Computed values

Crystal & Symmetry & Functional & Shear modulus μ [GPa] & Tensile modulus [GPa] \\
\hline
Cu1 Sc1 Se3 Sr1 & Cmcm & r2SCAN+rVV10 & 31 & 80 \\
Mn1 Te6 V1 W1 & P3m1 & DFT-r2SCAN & 14 & 35 \\
Hg4 Na1 Sb1 Te3 & R3 & r2SCAN+rVV10 & 12 & 31 \\
Fe3 Li1 Mn2 O8 & P4$_{3}$2$_{1}$2 & r2SCAN+U & 69 & 181 \\
Fe1 Lu1 Mn2 O9 Sr2 & P2$_{1}$/c & r2SCAN+U & 96 & 245 \\
Fe3 S2 Se1 & P$\bar{6}$2m & DFT-r2SCAN & 17 & 48 \\
As4 Ba2 Co3 Fe1 & Cm & DFT-r2SCAN & 39 & 96 \\
Ti3CrN & Pm-3m & DFT-r2SCAN & 78 & 202 \\
Al1 N1 V3 & Cmcm & DFT-r2SCAN & 94 & 239 \\
alpha-Mn$_{2}$GeO$_{4}$ & - & DFT-r2SCAN & 44 & 118 \\
Y3InN4 & R-3m & DFT-r2SCAN & 104 & 260 \\
Be2 Ni1 & P4/mmm & DFT-r2SCAN & 126 & 303 \\
Ca1 Mn2 N2 & P$\bar{3}$m1 & DFT-r2SCAN & 73 & 181 \\
Cr1 Mo3 & P4/nmm & DFT-r2SCAN & 118 & 297 \\
Be1 Mo1 N2 & R3m & DFT-r2SCAN & 187 & 462 \\
LiLa3HfTiO9 & Pc & DFT-r2SCAN & 66 & 167 \\
As1 Li1 N2 & I$\bar{4}$2d & DFT-r2SCAN & 72 & 177 \\
Ge7 Mn3 & Im$\bar{3}$m & DFT-r2SCAN & 23 & 64 \\
Mn1 Rh3 Zr4 & Im$\bar{3}$m & DFT-r2SCAN & 52 & 143 \\
C1 N4 V2 & C2/m & DFT-r2SCAN & 56 & 139 \\
Ca1 Mg2 O4 V1 & R$\bar{3}$m & r2SCAN+U & 103 & 252 \\
Co1 N2 Ti1 & P3m1 & DFT-r2SCAN & 88 & 231 \\
Ca1 Mn1 P2 Zn1 & P3m1 & DFT-r2SCAN & 49 & 118 \\
Ag2 O3 Si1 & P2$_{1}$2$_{1}$2$_{1}$ & r2SCAN+rVV10 & 19 & 53 \\